Calculations on the gas-phase silylation Ir(cod)Cp + SiH4 → Ir(SiH3)(cod) + CpH (cod: 1,5-cyclooctadiene) with transition-state theory with Eckart tunneling on r²SCAN-D4//ωB97X-D3(BJ) (remark: not checked against measurements; in ωB97M-V at 300 °C it's limited by the products' separation, so only an upper bound; a lower saddle may exist) yield a log10 of the rate constant in cm³ molecule⁻¹ s⁻¹ (100 °C, high-pressure limit) of -32.7, a log10 of the rate constant in cm³ molecule⁻¹ s⁻¹ (200 °C, high-pressure limit) of -27.2, a log10 of the rate constant in cm³ molecule⁻¹ s⁻¹ (300 °C, high-pressure limit) of -23.9 and a log10 of the rate constant in cm³ molecule⁻¹ s⁻¹ (400 °C, high-pressure limit) of -22.2.

Calculations on the gas-phase protolysis Si(CH3)4 + CH3OH → Si(CH3)3(OCH3) + CH4 with transition-state theory with Eckart tunneling on ωB97M-V//ωB97X-D3(BJ) (remark: this method missed its lab check on rates) yield a log10 of the rate constant in cm³ molecule⁻¹ s⁻¹ (100 °C, high-pressure limit) of -39.8, a log10 of the rate constant in cm³ molecule⁻¹ s⁻¹ (200 °C, high-pressure limit) of -34.3, a log10 of the rate constant in cm³ molecule⁻¹ s⁻¹ (300 °C, high-pressure limit) of -30.7 and a log10 of the rate constant in cm³ molecule⁻¹ s⁻¹ (400 °C, high-pressure limit) of -28.1.

With transition-state theory with Eckart tunneling on r²SCAN-D4//ωB97X-D3(BJ), we obtain for gas-phase ligand exchange between SnH2Cl2 and SiH4 to form SnH3Cl and SiH3Cl (remark: not checked against measurements) a log10 of the rate constant in cm³ molecule⁻¹ s⁻¹ (100 °C, high-pressure limit) of -30.6, a log10 of the rate constant in cm³ molecule⁻¹ s⁻¹ (200 °C, high-pressure limit) of -26.8, a log10 of the rate constant in cm³ molecule⁻¹ s⁻¹ (300 °C, high-pressure limit) of -24.4 and a log10 of the rate constant in cm³ molecule⁻¹ s⁻¹ (400 °C, high-pressure limit) of -22.6.

Calculations on PtCl2(CO)2 + Si2Cl6 → Pt(SiCl3)Cl(CO)2 + SiCl4 (silylation, gas phase) with transition-state theory with Eckart tunneling on ωB97M-V//ωB97X-D3(BJ) (remark: not checked against measurements) yield a log10 of the rate constant in cm³ molecule⁻¹ s⁻¹ (100 °C, high-pressure limit) of -42.5, a log10 of the rate constant in cm³ molecule⁻¹ s⁻¹ (200 °C, high-pressure limit) of -36.9, a log10 of the rate constant in cm³ molecule⁻¹ s⁻¹ (300 °C, high-pressure limit) of -33.2 and a log10 of the rate constant in cm³ molecule⁻¹ s⁻¹ (400 °C, high-pressure limit) of -30.6.

With transition-state theory with Eckart tunneling on PBE0-D3(BJ)//ωB97X-D3(BJ), we obtain for the gas-phase abstraction Si(CH3)3(N(CH3)2) + O → Si(CH2)(CH3)2(N(CH3)2) + OH a log10 of the rate constant in cm³ molecule⁻¹ s⁻¹ (100 °C, high-pressure limit) of -11.7, a log10 of the rate constant in cm³ molecule⁻¹ s⁻¹ (200 °C, high-pressure limit) of -11.8, a log10 of the rate constant in cm³ molecule⁻¹ s⁻¹ (300 °C, high-pressure limit) of -11.9 and a log10 of the rate constant in cm³ molecule⁻¹ s⁻¹ (400 °C, high-pressure limit) of -11.9.

With transition-state theory with Eckart tunneling on PBE0-D3(BJ)//ωB97X-D3(BJ), we obtain for the protonolysis reaction SiHCl2F(g) + HF(g) → SiHClF2(g) + HCl(g) (remark: the same calculation in ωB97M-V missed its lab check on rates) a log10 of the rate constant in cm³ molecule⁻¹ s⁻¹ (100 °C, high-pressure limit) of -27.1, a log10 of the rate constant in cm³ molecule⁻¹ s⁻¹ (200 °C, high-pressure limit) of -24.2, a log10 of the rate constant in cm³ molecule⁻¹ s⁻¹ (300 °C, high-pressure limit) of -22.3 and a log10 of the rate constant in cm³ molecule⁻¹ s⁻¹ (400 °C, high-pressure limit) of -20.9.

With transition-state theory with Eckart tunneling on ωB97M-V//ωB97X-D3(BJ), we obtain for gas-phase ligand exchange between SnCl2 and SiF4 to form SnClF and SiClF3 (remark: not checked against measurements) a log10 of the rate constant in cm³ molecule⁻¹ s⁻¹ (100 °C, high-pressure limit) of -22.2, a log10 of the rate constant in cm³ molecule⁻¹ s⁻¹ (200 °C, high-pressure limit) of -20.5, a log10 of the rate constant in cm³ molecule⁻¹ s⁻¹ (300 °C, high-pressure limit) of -19.4 and a log10 of the rate constant in cm³ molecule⁻¹ s⁻¹ (400 °C, high-pressure limit) of -18.6.

Calculations on the protonolysis reaction Ti(OH)F3(g) + H2O(g) → Ti(OH)2F2(g) + HF(g) with transition-state theory with Eckart tunneling on CCSD(T)//ωB97X-D3(BJ) (remark: the same calculation in ωB97M-V missed its lab check on rates; its basis overbinds saddles with such heavy atoms, so the barrier is probably too low) yield a log10 of the rate constant in cm³ molecule⁻¹ s⁻¹ (100 °C, high-pressure limit) of -18.7, a log10 of the rate constant in cm³ molecule⁻¹ s⁻¹ (200 °C, high-pressure limit) of -17.7, a log10 of the rate constant in cm³ molecule⁻¹ s⁻¹ (300 °C, high-pressure limit) of -17.0 and a log10 of the rate constant in cm³ molecule⁻¹ s⁻¹ (400 °C, high-pressure limit) of -16.5.

With transition-state theory with Eckart tunneling on r²SCAN-D4//ωB97X-D3(BJ), we obtain for the gas-phase abstraction SiH2I2 + GeH3 → SiH2I + GeH3I a log10 of the rate constant in cm³ molecule⁻¹ s⁻¹ (100 °C, high-pressure limit) of -13.8, a log10 of the rate constant in cm³ molecule⁻¹ s⁻¹ (200 °C, high-pressure limit) of -13.6, a log10 of the rate constant in cm³ molecule⁻¹ s⁻¹ (300 °C, high-pressure limit) of -13.5 and a log10 of the rate constant in cm³ molecule⁻¹ s⁻¹ (400 °C, high-pressure limit) of -13.4.

Calculations on the protonolysis reaction HfH(CH3O)3(g) + H2(g) → HfH2(CH3O)2(g) + CH3OH(g) with transition-state theory with Eckart tunneling on ωB97M-V//ωB97X-D3(BJ) (remark: this method missed its lab check on rates) yield a log10 of the rate constant in cm³ molecule⁻¹ s⁻¹ (100 °C, high-pressure limit) of -31.2, a log10 of the rate constant in cm³ molecule⁻¹ s⁻¹ (200 °C, high-pressure limit) of -26.9, a log10 of the rate constant in cm³ molecule⁻¹ s⁻¹ (300 °C, high-pressure limit) of -24.2 and a log10 of the rate constant in cm³ molecule⁻¹ s⁻¹ (400 °C, high-pressure limit) of -22.3.

With transition-state theory with Eckart tunneling on PW6B95-D3(BJ)//ωB97X-D3(BJ), we obtain for the gas-phase insertion BBr3 + SiF2 → BBr2SiBrF2 (remark: the same calculation in ωB97M-V missed its lab check on rates; may be far slower at low pressure) a log10 of the rate constant in cm³ molecule⁻¹ s⁻¹ (100 °C, high-pressure limit) of -14.8, a log10 of the rate constant in cm³ molecule⁻¹ s⁻¹ (200 °C, high-pressure limit) of -14.7, a log10 of the rate constant in cm³ molecule⁻¹ s⁻¹ (300 °C, high-pressure limit) of -14.5 and a log10 of the rate constant in cm³ molecule⁻¹ s⁻¹ (400 °C, high-pressure limit) of -14.4.

Calculations on the gas-phase protolysis of the vanadium complex V(N(CH3)2)4 by HCOOH to give V(N(CH3)2)3(HCOO) + HN(CH3)2 with transition-state theory with Eckart tunneling on PBE0-D3(BJ)//ωB97X-D3(BJ) (remark: the same calculation in ωB97M-V missed its lab check on rates; overstated, as the saddle lies below the reactants) yield a log10 of the rate constant in cm³ molecule⁻¹ s⁻¹ (100 °C, high-pressure limit) of -11.5, a log10 of the rate constant in cm³ molecule⁻¹ s⁻¹ (200 °C, high-pressure limit) of -12.3, a log10 of the rate constant in cm³ molecule⁻¹ s⁻¹ (300 °C, high-pressure limit) of -12.8 and a log10 of the rate constant in cm³ molecule⁻¹ s⁻¹ (400 °C, high-pressure limit) of -13.1.

Calculations on the gas-phase reaction Ru(C2H5)Cp(CO)2 + GeH4 → RuHCp(CO)2 + GeH3CH2CH3 with transition-state theory with Eckart tunneling on PBE0-D3(BJ)//ωB97X-D3(BJ) (remark: not checked against measurements; part of the path wasn't followed, so the barrier may be higher) yield a log10 of the rate constant in cm³ molecule⁻¹ s⁻¹ (100 °C, high-pressure limit) of -39.2, a log10 of the rate constant in cm³ molecule⁻¹ s⁻¹ (200 °C, high-pressure limit) of -33.7, a log10 of the rate constant in cm³ molecule⁻¹ s⁻¹ (300 °C, high-pressure limit) of -30.1 and a log10 of the rate constant in cm³ molecule⁻¹ s⁻¹ (400 °C, high-pressure limit) of -27.6.

With transition-state theory with Eckart tunneling on r²SCAN-D4//ωB97X-D3(BJ), we obtain for the gas-phase oxidative addition Rh(acac) + HF → RhH(acac)F (acac: acetylacetonate) (remark: the same calculation in ωB97M-V missed its lab check on rates; a ground state's spin is unsure; needs a change of spin, so may be far slower; another path, which needs no crossing of spins, may set the rate; may be far slower at low pressure) a log10 of the rate constant in cm³ molecule⁻¹ s⁻¹ (100 °C, singlet path, high-pressure limit) of -9.3, a log10 of the rate constant in cm³ molecule⁻¹ s⁻¹ (200 °C, singlet path, high-pressure limit) of -9.2, a log10 of the rate constant in cm³ molecule⁻¹ s⁻¹ (300 °C, singlet path, high-pressure limit) of -9.3 and a log10 of the rate constant in cm³ molecule⁻¹ s⁻¹ (400 °C, singlet path, high-pressure limit) of -9.5.

Calculations on the gas-phase abstraction Ru(C2H5)Cp(CO)2 + O → Ru(C2H4)Cp(CO)2 + OH with transition-state theory with Eckart tunneling on PW6B95-D3(BJ)//ωB97X-D3(BJ) (remark: not checked against measurements) yield a log10 of the rate constant in cm³ molecule⁻¹ s⁻¹ (100 °C, high-pressure limit) of -11.5, a log10 of the rate constant in cm³ molecule⁻¹ s⁻¹ (200 °C, high-pressure limit) of -11.7, a log10 of the rate constant in cm³ molecule⁻¹ s⁻¹ (300 °C, high-pressure limit) of -11.7 and a log10 of the rate constant in cm³ molecule⁻¹ s⁻¹ (400 °C, high-pressure limit) of -11.8.

Calculations on gas-phase ligand exchange between SiF4 and AlI3 to form SiF3I and AlFI2 with transition-state theory with Eckart tunneling on r²SCAN-D4//ωB97X-D3(BJ) (remark: not checked against measurements) yield a log10 of the rate constant in cm³ molecule⁻¹ s⁻¹ (100 °C, high-pressure limit) of -20.2, a log10 of the rate constant in cm³ molecule⁻¹ s⁻¹ (200 °C, high-pressure limit) of -18.9, a log10 of the rate constant in cm³ molecule⁻¹ s⁻¹ (300 °C, high-pressure limit) of -18.1 and a log10 of the rate constant in cm³ molecule⁻¹ s⁻¹ (400 °C, high-pressure limit) of -17.5.

With transition-state theory with Eckart tunneling on ωB97M-V//ωB97X-D3(BJ), we obtain for the gas-phase abstraction Ir(EtCp)(CO)2 + H → Ir(cyclo[C(CH2CH2)CHCHCHCH])(CO)2 + H2 (remark: not checked against measurements) a log10 of the rate constant in cm³ molecule⁻¹ s⁻¹ (100 °C, high-pressure limit) of -16.2, a log10 of the rate constant in cm³ molecule⁻¹ s⁻¹ (200 °C, high-pressure limit) of -15.1, a log10 of the rate constant in cm³ molecule⁻¹ s⁻¹ (300 °C, high-pressure limit) of -14.4 and a log10 of the rate constant in cm³ molecule⁻¹ s⁻¹ (400 °C, high-pressure limit) of -13.8.

Calculations on gas-phase ligand exchange between MoOF4 and TiCl4 to form MoOClF3 and TiCl3F with transition-state theory with Eckart tunneling on ωB97M-V//ωB97X-D3(BJ) (remark: not checked against measurements; part of the path wasn't followed, so the barrier may be higher) yield a log10 of the rate constant in cm³ molecule⁻¹ s⁻¹ (100 °C, high-pressure limit) of -17.5, a log10 of the rate constant in cm³ molecule⁻¹ s⁻¹ (200 °C, high-pressure limit) of -16.8, a log10 of the rate constant in cm³ molecule⁻¹ s⁻¹ (300 °C, high-pressure limit) of -16.4 and a log10 of the rate constant in cm³ molecule⁻¹ s⁻¹ (400 °C, high-pressure limit) of -16.1.

With transition-state theory with Eckart tunneling on ωB97M-V//ωB97X-D3(BJ), we obtain for the gas-phase abstraction reaction of Sn(CH3)4 with OH to give Sn(CH2)(CH3)3 and H2O a log10 of the rate constant in cm³ molecule⁻¹ s⁻¹ (100 °C, high-pressure limit) of -12.1, a log10 of the rate constant in cm³ molecule⁻¹ s⁻¹ (200 °C, high-pressure limit) of -12.1, a log10 of the rate constant in cm³ molecule⁻¹ s⁻¹ (300 °C, high-pressure limit) of -12.0 and a log10 of the rate constant in cm³ molecule⁻¹ s⁻¹ (400 °C, high-pressure limit) of -11.9.

Calculations on the reaction of gaseous Ru(CH2CHCH2)2(cod) with BH3 to give RuH(CH2CHCH2)(cod) and BH2CH2CHCH2 (cod: 1,5-cyclooctadiene) with transition-state theory with Eckart tunneling on PW6B95-D3(BJ)//ωB97X-D3(BJ) (remark: not checked against measurements; one step's saddle wasn't found in DFT) yield a log10 of the rate constant in cm³ molecule⁻¹ s⁻¹ (100 °C, high-pressure limit) of -18.7, a log10 of the rate constant in cm³ molecule⁻¹ s⁻¹ (200 °C, high-pressure limit) of -17.6, a log10 of the rate constant in cm³ molecule⁻¹ s⁻¹ (300 °C, high-pressure limit) of -16.9 and a log10 of the rate constant in cm³ molecule⁻¹ s⁻¹ (400 °C, high-pressure limit) of -16.3.

With transition-state theory with Eckart tunneling on ωB97M-V//ωB97X-D3(BJ), we obtain for the protonolysis reaction CrO2Cl2(g) + H2O2(g) → CrO2(OOH)Cl(g) + HCl(g) (remark: this method missed its lab check on rates) a log10 of the rate constant in cm³ molecule⁻¹ s⁻¹ (100 °C, high-pressure limit) of -25.4, a log10 of the rate constant in cm³ molecule⁻¹ s⁻¹ (200 °C, high-pressure limit) of -23.1, a log10 of the rate constant in cm³ molecule⁻¹ s⁻¹ (300 °C, high-pressure limit) of -21.6 and a log10 of the rate constant in cm³ molecule⁻¹ s⁻¹ (400 °C, high-pressure limit) of -20.6.

With transition-state theory with Eckart tunneling on PW6B95-D3(BJ)//ωB97X-D3(BJ), we obtain for the gas-phase protolysis Ru(Me-amd)2(CO)2 + (CH3)2NNH2 → Ru(CH3N(CH3)NH)(Me-amd)(CO)2 + HMe-amd (HMe-amd: N,N'-dimethylacetamidine, Me-amd: N,N'-dimethylacetamidinate) (remark: the same calculation in ωB97M-V missed its lab check on rates; overstated, as the saddle lies below the reactants) a log10 of the rate constant in cm³ molecule⁻¹ s⁻¹ (100 °C, high-pressure limit) of -16.4, a log10 of the rate constant in cm³ molecule⁻¹ s⁻¹ (200 °C, high-pressure limit) of -15.4, a log10 of the rate constant in cm³ molecule⁻¹ s⁻¹ (300 °C, high-pressure limit) of -15.5 and a log10 of the rate constant in cm³ molecule⁻¹ s⁻¹ (400 °C, high-pressure limit) of -15.6.

Calculations on the gas-phase reaction MoO2Br2 + SiCl(OSiH3)3 → MoO(OSi(OSiH3)3)Br2Cl (second reactant: a molecular model of a chloride; surface modeled: silica) with transition-state theory with Eckart tunneling on r²SCAN-D4//ωB97X-D3(BJ) (remark: not checked against measurements; another of the model's groups binds in the highest saddle, which may lie too low) yield a log10 of the rate constant in cm³ molecule⁻¹ s⁻¹ (100 °C, high-pressure limit) of -28.0, a log10 of the rate constant in cm³ molecule⁻¹ s⁻¹ (200 °C, high-pressure limit) of -25.8, a log10 of the rate constant in cm³ molecule⁻¹ s⁻¹ (300 °C, high-pressure limit) of -24.3 and a log10 of the rate constant in cm³ molecule⁻¹ s⁻¹ (400 °C, high-pressure limit) of -23.2.

Calculations on gas-phase ligand exchange between B(CH2CH3)2(CH3) and Zn(C2H5)2 to form B(CH2CH3)3 and Zn(C2H5)(CH3) with transition-state theory with Eckart tunneling on r²SCAN-D4//ωB97X-D3(BJ) (remark: not checked against measurements) yield a log10 of the rate constant in cm³ molecule⁻¹ s⁻¹ (100 °C, high-pressure limit) of -18.7, a log10 of the rate constant in cm³ molecule⁻¹ s⁻¹ (200 °C, high-pressure limit) of -18.3, a log10 of the rate constant in cm³ molecule⁻¹ s⁻¹ (300 °C, high-pressure limit) of -18.0 and a log10 of the rate constant in cm³ molecule⁻¹ s⁻¹ (400 °C, high-pressure limit) of -17.7.